| compound | space group | case | method | remark | result |
|---|---|---|---|---|---|
| clean NiAl(110) slab | - | Cl atom (bonded to Ta, and to Al of the surface; one of 4 alike) of intact adsorbed TaCl5, 1.08 nm⁻² coverage | r²SCAN on r²SCAN+rVV10 geometries | - | Bader charge of Cl (ground state) -0.69 e; Bader charge of Cl (with the core hole, counting its charge) -0.09 e; adsorbate's gain of Bader electrons with the core hole (which overstates the charge transfer) 0.64 |
| Al1 Rh1 | Pm-3m, no. 221 | Cl bound to the Al vacancy, Cl adjacent to 8 Rh and 6 Al | r²SCAN | - | Bader charge of Cl -0.54 e; Bader volume of Cl 14.5 Å³ |
| monoclinic HfO2(-111) hydroxylated to 2.3 bridged and 2.3 terminal OH groups/nm² | - | Cl atom (bonded to Ti; one of 2 alike) of intact adsorbed TiCl4, 0.76 nm⁻² coverage | r²SCAN on r²SCAN+rVV10 geometries | a bond of the surface opens | Bader charge of Cl (ground state) -0.58 e; Bader charge of Cl (with the core hole, counting its charge) 0.06 e; adsorbate's gain of Bader electrons with the core hole (which overstates the charge transfer) 0.19; range of the initial-state Cl 2p3/2 shifts over the like atoms (highest less lowest) 0.12 eV |
| uncovered (0001) face of ruthenium | - | Cl atom (bonded to Mo) of intact adsorbed MoCl5, 0.99 nm⁻² coverage | r²SCAN on r²SCAN+rVV10 geometries | - | Bader charge of Cl (ground state) -0.53 e |
| bare GaAs(110) | - | Cl atom (in Cl3Si; bonded to Si; one of 3 alike) of reacted SiCl4 (split into Cl3Si (on As) and Cl (on Ga)), coverage 0.74 per nm² | r²SCAN on r²SCAN+rVV10 geometries | other products may be lower | Bader charge of Cl (ground state) -0.74 e; Bader charge of Cl (with the core hole, counting its charge) -0.03 e; adsorbate's gain of Bader electrons with the core hole (which overstates the charge transfer) 0.38; range of the initial-state Cl 2p3/2 shifts over the like atoms (highest less lowest) 0.36 eV |
| bare α-Al2O3(0001) | - | Cl atom (bonded to Al of the surface) of reacted SiHCl3 (split into Cl2HSi (on Al and O) and Cl (on Al)), coverage 0.73 per nm² | r²SCAN on r²SCAN+rVV10 geometries | other products may be lower | Bader charge of Cl (ground state) -0.83 e; Bader charge of Cl (with the core hole, counting its charge) 0.02 e; adsorbate's gain of Bader electrons with the core hole (which overstates the charge transfer) 0.12 |
| uncovered (0001) face of cobalt | - | Cl atom (bonded to 3 Co of the surface; one of 2 alike) of reacted Si(nPr)Cl3 (split into C3H7ClSi (on Co) and 2 × Cl (on Co)), 1.19 nm⁻² coverage | r²SCAN on r²SCAN+rVV10 geometries | other products may be lower | Bader charge of Cl (ground state) -0.56 e; Bader charge of Cl (with the core hole, counting its charge) -0.05 e; adsorbate's gain of Bader electrons with the core hole (which overstates the charge transfer) 0.59; range of the initial-state Cl 2p3/2 shifts over the like atoms (highest less lowest) 0.08 eV |
| clean TiN(100) slab | - | Cl atom (in C3H7Cl2Si; bonded to Si, and to Ti of the surface; one of 2 alike) of reacted Si(nPr)Cl3 (split into C3H7Cl2Si (on Ti) and Cl (on Ti)), 0.86 nm⁻² coverage | r²SCAN on r²SCAN+rVV10 geometries | other products may be lower | Bader charge of Cl (ground state) -0.76 e; Bader charge of Cl (with the core hole, counting its charge) -0.07 e; adsorbate's gain of Bader electrons with the core hole (which overstates the charge transfer) 0.46 |
| Cl-covered Si(100)-p(2×1) with all dimers doubly occupied (one Cl per dimer Si) | - | Cl atom (bonded to Si of the surface) of reacted ClF3 (split into Cl (on Si) and 3 × F (on Si)), 0.85 nm⁻² coverage | r²SCAN on r²SCAN+rVV10 geometries | other products may be lower | Bader charge of Cl (ground state) -0.71 e; Bader charge of Cl (with the core hole, counting its charge) -0.04 e; adsorbate's gain of Bader electrons with the core hole (which overstates the charge transfer) 0.35 |
| uncovered (111) face of iridium | - | Cl atom (bonded to 3 Ir of the surface) of reacted WOCl4 (split into Cl3OW (on Ir) and Cl (on Ir)), 0.98 nm⁻² coverage | r²SCAN on r²SCAN+rVV10 geometries | other products may be lower | Bader charge of Cl (ground state) -0.35 e; Bader charge of Cl (with the core hole, counting its charge) 0.02 e; adsorbate's gain of Bader electrons with the core hole (which overstates the charge transfer) 0.68 |
| (101)-oriented α-cristobalite SiO2 with 4.9 × 10¹⁴ surface F atoms/cm² | - | Cl atom (bonded to Hf; one of 4 alike) of intact adsorbed HfCl4, 0.61 nm⁻² coverage | r²SCAN on r²SCAN+rVV10 geometries | - | Bader charge of Cl (ground state) -0.56 e; Bader charge of Cl (with the core hole, counting its charge) 0.13 e; adsorbate's gain of Bader electrons with the core hole (which overstates the charge transfer) 0.04; range of the initial-state Cl 2p3/2 shifts over the like atoms (highest less lowest) 0.13 eV |
| NH2/NH-terminated β-Si3N4(0001) with 6.0 NH2 nm⁻² and 6.0 NH nm⁻² | - | Cl atom (bonded to Hf) of intact adsorbed HfCl4, 0.67 nm⁻² coverage | r²SCAN on r²SCAN+rVV10 geometries | - | Bader charge of Cl (ground state) -0.62 e; Bader charge of Cl (with the core hole, counting its charge) 0.09 e; adsorbate's gain of Bader electrons with the core hole (which overstates the charge transfer) 0.15 |
| Al1 Co1 | Pm-3m, no. 221 | Cl bound to the Al vacancy, Cl adjacent to 8 Co and 1 Al | r²SCAN | run without spin, though r2SCAN would give the crystal moments | Bader charge of Cl -0.72 e; Bader volume of Cl 13.6 Å³ |
| bare, unpassivated NiSi(010) (space group No. 62, Pnma setting, b shortest) | - | Cl atom (in Cl4Mo; bonded to Mo, and to 2 Ni of the surface) of reacted MoCl5 (split into Cl4Mo (on Ni and Si) and Cl (on Si)), 0.89 nm⁻² coverage | r²SCAN on r²SCAN+rVV10 geometries | the thin slab distorts; the surface is metastable, as it has a lower form; other products may be lower | Bader charge of Cl (ground state) -0.58 e; Bader charge of Cl (with the core hole, counting its charge) -0.04 e; adsorbate's gain of Bader electrons with the core hole (which overstates the charge transfer) 0.62 |
| bare Rh(111) | - | Cl atom (in ClSi; bonded to Si) of reacted SiH3Cl (split into ClSi (on Rh) and 3 × H (on Rh)), coverage 1.01 per nm² | r²SCAN on r²SCAN+rVV10 geometries | other products may be lower | Bader charge of Cl (ground state) -0.74 e; Bader charge of Cl (with the core hole, counting its charge) -0.07 e; adsorbate's gain of Bader electrons with the core hole (which overstates the charge transfer) 0.86 |
| InGaZnO4 (amorphous, bare surface) | - | Cl atom (bonded to Zn, and to In of the surface) of intact adsorbed ZnCl2, 0.86 nm⁻² coverage | r²SCAN on r²SCAN+rVV10 geometries | one small patch, and a learned potential made the glass | Bader charge of Cl (ground state) -0.63 e; Bader charge of Cl (with the core hole, counting its charge) 0.05 e; adsorbate's gain of Bader electrons with the core hole (which overstates the charge transfer) 0.26 |
| clean CoSi2(111) with the surface stacking sequence Si/Co/Si | - | Cl atom (bonded to B, and to Si of the surface; one of 3 alike) of intact adsorbed BCl3, 0.91 nm⁻² coverage | r²SCAN on r²SCAN+rVV10 geometries | at best metastable, as a reacted form is lower | Bader charge of Cl (ground state) -0.69 e; Bader charge of Cl (with the core hole, counting its charge) -0.07 e; adsorbate's gain of Bader electrons with the core hole (which overstates the charge transfer) 0.53 |
| uncovered (110) face of tungsten | - | Cl atom (in Cl4Mo; bonded to Mo, and to 3 W of the surface; one of 2 alike) of the adsorbed product of the step MoCl5 → MoCl4* + Cl*, 0.88 nm⁻² coverage | r²SCAN on r²SCAN+rVV10 geometries | the product may have lower forms | Bader charge of Cl (ground state) -0.63 e; Bader charge of Cl (with the core hole, counting its charge) -0.11 e; adsorbate's gain of Bader electrons with the core hole (which overstates the charge transfer) 0.61 |
| hydroxylated MgO(111) surface with 13.1 bridging OH groups per nm² | - | Cl atom (bonded to Ti; accepting an H bond from O; one of 4 alike) of intact adsorbed TiCl4, 1.09 nm⁻² coverage | r²SCAN on r²SCAN+rVV10 geometries | a bond of the surface opens | Bader charge of Cl (ground state) -0.61 e; Bader charge of Cl (with the core hole, counting its charge) 0.06 e; adsorbate's gain of Bader electrons with the core hole (which overstates the charge transfer) 0.18; range of the initial-state Cl 2p3/2 shifts over the like atoms (highest less lowest) 0.11 eV |
| clean RuAl(110) slab | - | Cl atom (bonded to Nb, and to Ru of the surface; one of 4 alike) of intact adsorbed NbCl5, 1.00 nm⁻² coverage | r²SCAN on r²SCAN+rVV10 geometries | at best metastable, as a reacted form is lower | Bader charge of Cl (ground state) -0.52 e; Bader charge of Cl (with the core hole, counting its charge) -0.03 e; adsorbate's gain of Bader electrons with the core hole (which overstates the charge transfer) 0.71 |
| clean AlN(10-10) slab | - | Cl atom (bonded to Ti, and to Al of the surface; one of 4 alike) of intact adsorbed TiCl4, 1.08 nm⁻² coverage | r²SCAN on r²SCAN+rVV10 geometries | partly dissociated, with a bond stretched by over 18% | Bader charge of Cl (ground state) -0.76 e; Bader charge of Cl (with the core hole, counting its charge) -0.03 e; adsorbate's gain of Bader electrons with the core hole (which overstates the charge transfer) 0.24; range of the initial-state Cl 2p3/2 shifts over the like atoms (highest less lowest) 0.20 eV |
| bare Mo(110) | - | Cl atom (bonded to 3 Mo of the surface) of reacted HfCp2Cl2 (split into C10H9ClHf (on Mo), H (on Mo) and Cl (on Mo)), coverage 0.89 per nm² | r²SCAN on r²SCAN+rVV10 geometries | other products may be lower | Bader charge of Cl (ground state) -0.68 e; Bader charge of Cl (with the core hole, counting its charge) -0.13 e; adsorbate's gain of Bader electrons with the core hole (which overstates the charge transfer) 0.53 |
| unpassivated germanium (100) in the p(2×2) tilted-dimer structure | - | Cl atom (in Cl3Hf; bonded to Hf; Cl-Hf 2.30 Å) of the adsorbed product of the step HfCl4 → HfCl3* + Cl*, 0.78 nm⁻² coverage | r²SCAN on r²SCAN+rVV10 geometries | the product may have lower forms; less sure, as electrons probably drifted into a level that the hole pulls down | Bader charge of Cl (with the core hole, counting its charge) 0.07 e; adsorbate's gain of Bader electrons with the core hole (which overstates the charge transfer) 0.32 |
| Mo3Al | Pm-3n | Cl trapped at a vacancy of Al, Cl next to 11 Mo | r²SCAN | - | Bader charge of Cl -0.82 e; Bader volume of Cl 15.1 Å³ |
| Al2 Cu1 | I4/mcm, no. 140 | Cl interstitial migration, at the highest saddle for diffusion along [001], Cl next to 2 Al, host Al displaced off the lattice sites | r²SCAN | - | Bader charge of Cl -1.16 e; Bader volume of Cl 19.2 Å³ |
| N1 Ta1 | P-62m, no. 189 | Cl bound to the N vacancy, Cl adjacent to 5 Ta and 4 N | r²SCAN | - | Bader charge of Cl -0.99 e; Bader volume of Cl 14.1 Å³ |